{"formula": "TiN(111), with a full layer of O in the places of the next N, and H on one O in three, carrying the product of O-H* + CoCp(CO)2 → O-Co(CO)2* + CpH", "case": "H2 adsorbed, 0.93 nm² cell", "xc": "rev-vdW-DF2//r2SCAN+rVV10", "remark": "not checked against measurements; includes a rearrangement of the surface; the precursor's own reaction is doubtful", "E_ads of the molecule (negative = bound) [eV]": -0.24}
{"formula": "amorphous HfO2 with 6.7 OH per nm²", "case": "reaction O-H* + Hf(NMe2)4 → O-Hf(NMe2)3* + HNMe2 (Hf(NMe2)4 = tetrakis(dimethylamido)hafnium) at a full inhibitor layer of phenylphosphonic acid (bound by PhPO3H2 + OH* → PC6H5O3* + H* + H2O; 3.3 per nm²), less one molecule per cell,, 1.19 nm² cell, gas at 10 Pa", "xc": "transition-state theory on r2SCAN+rVV10", "remark": "not checked against measurements; one patch of a glass that a learned potential made; with estimated vibrations", "log10(net TOF / s⁻¹) at 150 °C, without competing reactions": 0.0, "log10(net TOF / s⁻¹) at 250 °C, without competing reactions": -1.0, "log10(net TOF / s⁻¹) at 350 °C, without competing reactions": -1.7}
{"formula": "pristine Cu(111)", "case": "reaction [C4H10O3Si]H* + RuO4 → [C4H10O3Si]ORuO2(OH)* at a full inhibitor layer of butyltrihydroxysilane (bound by Si(nBu)(OH)3 → SiC4H11O3* + ½ H2; 5.4 per nm²), 1.48 nm² cell", "xc": "r2SCAN+rVV10", "remark": "the reference layer relaxed to a lower form", "d(H–O) of the reacting pair at the TS [Å]": 1.12, "d(C–O) of the reacting pair at the TS [Å]": 2.45, "d(C–H) of the reacting pair at the TS [Å]": 1.48}
{"formula": "bare W(110)", "case": "reaction [C8H17S]* + HfCp(NMe2)3 → NMe2* + [C8H17S]Hf(C5H5)(NMe2)2 (HfCp(NMe2)3 = (cyclopentadienyl)tris(dimethylamido)hafnium) at a full inhibitor layer of 1-octanethiol (bound by OctSH → C8H17S* + ½ H2; 6.1 per nm²), 1.48 nm² cell, gas at 10 Pa", "xc": "transition-state theory on r2SCAN+rVV10", "remark": "not checked against measurements; an inhibitor lifts off the surface, over an unknown barrier; from a constrained structure, not a true saddle; with estimated vibrations", "Arrhenius parameter Ea for the rate constant from the adsorbed state at 250 °C [eV]": 9.94, "log10 of the prefactor of the reaction from the adsorbed state in s⁻¹ at 250 °C": 8.2, "log10 of the forward rate constant from the adsorbed state (s⁻¹) at 250 °C": -87.5, "log10 of the probability of reaction per gas-surface collision at 250 °C": -102.9}
{"formula": "SiO₂(101) (α-cristobalite, NH₂ coverage 4.9 nm⁻²)", "case": "reaction N-H* + Hf(MeCp)2Me(OMe) → N-Hf(MeCp)2Me* + MeOH (Hf(MeCp)2Me(OMe) = methoxo(methyl)bis(methylcyclopentadienyl)hafnium), 1.63 nm² cell, gas at 10 Pa", "xc": "transition-state theory on r2SCAN+rVV10", "remark": "this method missed its lab check on sticking probabilities; the slab has a lower form; the surface is metastable, as it has a lower form", "log10(net TOF / s⁻¹) at 150 °C, without competing reactions": -8.3, "log10(net TOF / s⁻¹) at 250 °C, without competing reactions": -7.5, "log10(net TOF / s⁻¹) at 350 °C, without competing reactions": -7.1, "log10(net TOF / s⁻¹) at 450 °C, without competing reactions": -6.7}
{"formula": "bare Ru(10-10)", "case": "reaction [C5H14NSi]* + HfCl4 → Cl* + [C5H14NSi]HfCl3* at a full inhibitor layer of (dimethylamino)trimethylsilane (bound by SiMe3(NMe2) → SiC5H14N* + ½ H2; 2.2 per nm²), 0.92 nm² cell, gas at 10 Pa", "xc": "transition-state theory on rev-vdW-DF2//r2SCAN+rVV10", "remark": "not checked against measurements; from a constrained structure, not a true saddle; its electronic state is in doubt; r2SCAN+rVV10's magnetism here may be an artefact; with estimated vibrations", "log10 of the forward rate constant from the adsorbed state (s⁻¹) at 250 °C": 8.7}
{"formula": "amorphous-like RuO₂ layer on Ru(0001) with 3.8 surface OH per nm² (modelling Ru's native oxide)", "case": "inhibitor layer of butylphosphonic acid (bound by BuPO3H2 + OH* → PC4H10O3* + H2O), 1.57 nm² cell, 0.6 molecules per nm²", "xc": "r2SCAN+rVV10", "remark": "one patch of a glass that a learned potential made; sensitive to the site", "vdW surface coverage fraction": 0.24, "maximum opening diameter [Å]": 8.7, "⟨z_top⟩ of the adsorbed molecules relative to the surface [Å]": 3.4}
{"formula": "Mo(110) surface covered by half a monolayer of oxygen on triply coordinated sites in a (2×1) pattern", "case": "tetrakis(dimethylamido)hafnium adsorbed on a full inhibitor layer of (dimethylamino)trimethylsilane (bound by SiMe3(NMe2) → SiC3H9* + C2H6N*; 1.1 per nm²), less one molecule per cell,, 1.82 nm² cell", "xc": "transition-state theory on rev-vdW-DF2//r2SCAN+rVV10", "remark": "not checked against measurements; with estimated vibrations", "Arrhenius activation energy for molecular desorption (250 °C) [eV]": 2.50, "log10 of the first-order rate constant for molecular desorption in s⁻¹ at 150 °C": -5.4, "log10 of the first-order rate constant for molecular desorption in s⁻¹ at 250 °C": 0.3, "log10 of the first-order rate constant for molecular desorption in s⁻¹ at 350 °C": 4.2}